Simulation summary

zinc blende Sn0.5Ge0.5(110) surface, H-terminated 6.6 Å slab by r2SCAN (remark: doubtful: it includes the strain energy of another functional's geometry) => surface energy referenced to the bulk and molecular H2 0.413 J/m2
2H-SiC in P63mc, (10-10) surface, 13.3 Å film, hydrogen-capped by PBE (remark: doubtful: it includes the strain energy of another functional's geometry) => surface energy referenced to the bulk and molecular H2 -0.030 J/m2
Ge2Si in P3m1, (11-20) surface, 4.0 Å film, hydrogen-capped by PBE (remark: doubtful: it includes the strain energy of another functional's geometry) => surface energy referenced to the bulk and molecular H2 0.240 J/m2
4H-Ge(0001) surface in No. 194, H-terminated 19.7 Å slab by r²SCAN+D3(BJ) (remark: doubtful: it includes the strain energy of another functional's geometry) => surface energy referenced to the bulk and molecular H2 0.389 J/m2